Computed values

amorphous phase of InGaZnO4 (270 K/ps quench), In atom (bonded to 6 O; 2.55 Å from the defect) at interstitial H (charge -1; as a hydroxyl; nearest metals In at 2.5 Å, In at 2.5 Å, In at 2.8 Å, Zn at 2.8 Å and In at 3.0 Å) by HSE06 on r2SCAN geometries (remark: such values missed their lab check, which had only other elements; a learned potential made the glass; metals trap two of the electrons, and in HSE06 such forms are almost never as stable as charge +1) → C_Q (e²qQ/h) of ¹¹⁵In -195 MHz
amorphous In-Ga-Zn oxide (In:Ga:Zn = 4:2:3), In atom (bonded to 6 O; 3.47 Å from the defect) at interstitial H (charge -1; as a hydroxyl; nearest metals In at 2.6 Å, In at 2.8 Å, Zn at 2.8 Å, In at 2.9 Å and Zn at 3.0 Å) by LAK on r2SCAN geometries (remark: such values missed their lab check, which had only other elements; a learned potential made the glass; it may ionize in a larger cell; metals trap two of the electrons, and in HSE06 such forms are almost never as stable as charge +1) → C_Q (e²qQ/h) of ¹¹⁵In -198 MHz